an optimally tuned hybrid (PBE-based, with a spin-orbit correction) predicts that La2Zr2O7 [Fd-3m] has a theoretical excess of the least direct gap over the band gap, by the optimally tuned hybrid of 0.00 eV.

r2SCAN+rVV10 with HSE06 band edges predicts that CaI2 on CdPSe3 has an electron barrier from the lower sheet into the upper of 1.42 eV.

r2SCAN+rVV10 gives PdS2(001)/tetragonal BaTiO3(110), coincidence cell 2 a work of separation of 0.201 J/m², a shortest distance across of 1.58 Å and an interface dipole of 1.02 eV.

r2SCAN+rVV10 gives hexagonal BN(0001)/IrF3(0001) a work of separation of 0.564 J/m², a shortest distance across of 2.23 Å and an interface dipole of -2.11 eV.

r2SCAN+rVV10 with HSE06 band edges gives cubic CdSe(110) covered by TiSi(001) (remark: this method failed a lab check: a barrier's change between two metals on one substrate) an electron barrier of -0.207 eV and a hole barrier of 1.60 eV.

r2SCAN+rVV10 with HSE06 band edges predicts that ferroelectric orthorhombic HfO2(110) covered by Mo(110), coincidence cell 3 (remark: this method failed a lab check: a barrier's change between two metals on one substrate) has an electron barrier of 1.99 eV and a hole barrier of 4.05 eV.

r2SCAN+rVV10 gives Pm-3n V3Si(100) on I41md TaAs(001) a shortest distance across of 2.52 Å and a contact potential of -0.574 eV.

r2SCAN+rVV10 predicts that K2PtCl6(100)/Ag2SiS3(001) has a work of separation of 0.386 J/m², a shortest distance across of 2.77 Å and an interface dipole of -1.65 eV.